DFT results

- NH2 on Ir(111) at an initial Cp coverage of 1.2 nm⁻², simulation cell of 1.61 nm² in the surface plane: rev-vdW-DF2 (remark: this method missed its lab check on clean surfaces) formation energy (reference species: NH3(g), H2(g)) -0.32 eV
- V_O defect in the interface region of a-HfO2 on a-Al2O3, 3.0 Å into a-HfO2 from interface 1, 3 Hf neighbors (EF = E_VBM of a-HfO2, μ set by O2 molecules): HSE06 (remark: one site in one model; not checked against measurements) ΔHf (q = +1) 2.23 eV, ΔHf (q = 0) 6.13 eV
- vacant O site near the interface of SiO2 on both polar faces of Al0.25Ga0.75N, 1.8 Å into the amorphous SiO2 from interface 2, the N face, (000-1), of Al0.25Ga0.75N against SiO2, at a site bonded to 1 Ga + 1 Si, Fermi level at the VBM of Al0.25Ga0.75N, against O2 molecules: HISS (remark: one site in one model; the defect moves or rebonds away from this site; not converged with the cell's size; not checked against measurements) ΔHf (q = +2) -0.92 eV, ΔHf (q = +1) 2.60 eV
- a C vacancy near the interface of SiO2 on the polar faces of 4H-SiC (model 3), 5.8 Å into the 4H-SiC from interface 2, the C face, (000-1), of 4H-SiC against SiO2, at a site bonded to 4 Si, Fermi level at the VBM of 4H-SiC, against graphite: HSE06 (remark: one site in one model; not checked against measurements) ΔHf (q = +2) 1.64 eV, ΔHf (q = +1) 3.11 eV, ΔHf (q = 0) 4.68 eV, ΔHf (q = -1) 7.51 eV, ΔHf (q = -2) 10.26 eV